DFT-HSE06 run on InAl3BN5 in R3m finished: average electron effective mass = 0.39 m_0
DFT-r2SCAN run on In2Ga2AlAs5 in I-4m2 finished: average electron effective mass = 0.05 m_0
WC run on Tl2NaIrF6 in Fm-3m finished: average electron effective mass = 0.51 m_0
DFT-r2SCAN run on Be2Zn4Se2Te3S in Cm finished: average electron effective mass = 0.17 m_0
DFT-r2SCAN run on AlPOS3 in P1 (remark: doubtful) finished: average electron effective mass = 0.88 m_0
SCAN+rVV10 run on InAl3AsPSb2 in Cm finished: average electron effective mass = 0.25 m_0
DFT-HSE06 run on MgCaZn3O5 in Imm2 finished: average electron effective mass = 0.32 m_0
DFT-PBEsol run on CsZnSb in P63/mmc (remark: doubtful) finished: average electron effective mass = 0.05 m_0